First-principles data

Calculations on Th₂CeO₆ (thorium cerium oxide) (Immm) (-0.8% uniaxial strain along [001]) with r2SCAN+D4 (remark: doubtful) yield an orientationally averaged effective hole mass (harmonic average) of 1.277 m0. With LDA, we obtain for a nanosheet of SnI₂ (tin iodide) (on the lattice of GeI2) an orientationally averaged effective hole mass (harmonic average) of 0.693 m0. Calculations on CsH2SbO4 (P21) (-2.25% biaxial strain in the (001) plane, other dimensions held) with revPBE (remark: doubtful) yield an orientationally averaged effective hole mass (harmonic average) of 8.551 m0. Calculations on GaAl2B3N6 (Cm) (+0.75% uniaxial strain along [010]) with vdW-DF-C09 (remark: doubtful) yield an orientationally averaged effective hole mass (harmonic average) of 0.787 m0. Calculations on ordered GeS₀.₁₂₅Se₀.₈₇₅ (Pm) (+3% biaxial strain in the (001) plane, other dimensions held) with LAK yield an orientationally averaged effective hole mass (harmonic average) of 0.498 m0. Calculations on ordered Ge₀.₅Si₀.₅O₂ (C2) (at 4 GPa) with vdW-DF-cx (remark: doubtful) yield an orientationally averaged effective hole mass (harmonic average) of 3.464 m0. With PBE, we obtain for 2H-YCuO₂ (P6₃/mmc) (remark: doubtful) an orientationally averaged effective hole mass (harmonic average) of 1.734 m0. Calculations on Lu₄AlNbO₁₀ (lutetium aluminum niobium oxide) (Cc) (-3.6% biaxial strain in the (100) plane) with r2SCAN (remark: doubtful) yield an orientationally averaged effective hole mass (harmonic average) of 4.389 m0. With PBE, we obtain for Cs4InNbBr12 (R-3m) (remark: doubtful) an orientationally averaged effective hole mass (harmonic average) of 2.329 m0. Calculations on LaNbO₄ (lanthanum niobium oxide) (P-4m2) with WC yield an orientationally averaged effective hole mass (harmonic average) of 7.180 m0. Calculations on ordered MgS₀.₈₇₅Se₀.₁₂₅ (P3m1) (+1% uniaxial strain along [0001], other dimensions held) with PBEsol yield an orientationally averaged effective hole mass (harmonic average) of 0.695 m0, a strain energy of 0.631 meV atom⁻¹ and a uniaxial tensile stress (negative in compression) of 0.897 GPa. With PBEsol+D3, we obtain for Li₆MgF₈ (lithium magnesium fluoride) (Fm-3m) (-2% biaxial strain in the (110) plane) (remark: doubtful) an orientationally averaged effective hole mass (harmonic average) of 2.507 m0. Calculations on ordered Ge₀.₂₅Si₀.₇₅O₂ (Fmm2) with r2SCAN (remark: doubtful) yield an orientationally averaged effective hole mass (harmonic average) of 1.642 m0. Calculations on AlB₃N₄ (Pmm2) with PBE+D3(BJ) (remark: doubtful) yield an orientationally averaged effective hole mass (harmonic average) of 1.134 m0. With PBE, we obtain for erniggliite (Tl₂As₂SnS₆) (-1.2% biaxial strain in the (0001) plane) an orientationally averaged effective hole mass (harmonic average) of 1.278 m0, a strain energy of 2.223 meV atom⁻¹ and an avg. in-plane stress (+ = tension) of -1.064 GPa. With r2SCAN+D3(BJ), we obtain for TiCl₄ (titanium chloride) (P2/c) (on the lattice of HfCl4) (remark: doubtful) an orientationally averaged effective hole mass (harmonic average) of 2.228 m0. Calculations on Ti₄Pt₃NiGe₄ (titanium platinum nickel germanide) (R3m) with SCAN yield an orientationally averaged effective hole mass (harmonic average) of 0.752 m0. With PBEsol, we obtain for Cs₄TiSnCl₁₂ (cesium titanium tin chloride) (P4/mmm) (remark: doubtful) an orientationally averaged effective hole mass (harmonic average) of 2.355 m0. With r2SCAN+rVV10, we obtain for CuSn₃O₄ (copper tin oxide) (Fmm2) (remark: doubtful) an orientationally averaged effective hole mass (harmonic average) of 1.133 m0. Calculations on ScInAlN₃ (scandium indium aluminum nitride) (P-3m1) (P-3m1 order with 17% unlike pairs) with PBEsol yield an orientationally averaged effective hole mass (harmonic average) of 0.597 m0, a VRH shear modulus G of 134.4 GPa, a Young's modulus (Voigt–Reuss–Hill average) of 333.1 GPa, an elastic constant C11 of 407.9 GPa, an elastic constant C12 of 130.3 GPa and an elastic constant C13 of 97.19 GPa. Calculations on ordered Sn₀.₇₅Si₀.₂₅O₂ (C2/m) with optB88-vdW yield an orientationally averaged effective hole mass (harmonic average) of 1.522 m0. Calculations on α-V₂O₅ (Pmmn) (-1.5% biaxial strain in the (100) plane) with r2SCAN yield an orientationally averaged effective hole mass (harmonic average) of 2.260 m0, a strain energy of 2.760 meV atom⁻¹ and an avg. in-plane stress (+ = tension) of -2.120 GPa. With PBEsol, we obtain for a nanosheet of ordered ZrSe₁.₅Te₀.₅ (remark: doubtful: the gap is so narrow that the bands may be inverted) an orientationally averaged effective hole mass (harmonic average) of 0.226 m0. Calculations on KNaZn₂F₆ (potassium sodium zinc fluoride) (Fm-3m) (-3% uniaxial strain along [001]) with LAK yield an orientationally averaged effective hole mass (harmonic average) of 1.133 m0.